First-principles data

At the HSE level, monoclinic Sr5W3O14 (Cc) shows a calculated minimum vertical gap between the valence and conduction bands of 4.16 eV, a calculated Eg (with SOC) of 3.93 eV, a volumetric mass density of 6.37 g/cm3 and a formation energy ΔEcp relative to the most competing phases of 56 meV/atom.
According to GGA-PBEsol, tetragonal Hf4ZrN5 (I4/m) has a bulk modulus of 282 GPa.
At the r²SCAN level, monoclinic Rh3Te4 (C2/m) shows a magnetic moment of 0.0 μB/atom.
According to r2SCAN+rVV10, the (110) surface of tetragonal RbAlTe2 (I4/mcm) (remark: may be polar) has a surface energy γ of 0.9 J/m2.
According to r²SCAN, orthorhombic Y3CdN (Imma) has a bulk modulus of 86 GPa.
According to an optimally tuned hybrid (PBE-based, with a spin-orbit correction), monoclinic calcium gallogermanate (C2) has a calculated lowest direct band gap minus fundamental band gap from the optimally tuned hybrid of 0.00 eV.
According to DD-RSH-CAM with spin-orbit coupling, orthorhombic YAlGeO5 (Pbam) has a calculated energy band gap of 7.7 eV.
At the HSE06 with spin-orbit coupling level, TeSe3O (P1) shows a CBM spin splitting (HSE06) of 104 meV, a CBM k-linear spin-splitting strength (HSE06+SOC) of 0.75 eV Å, a Rashba-like share of the spin pattern at the bottom of the conduction band (HSE06 hybrid functional) of 68 %, a single-axis share of the spin texture at the conduction band minimum in HSE06 of 83 %, an overall single-axis fraction of the CBM spin texture (HSE06) of 79 % and a valley splitting Δv of the valence band edge at the HSE06 level of 0.000 meV.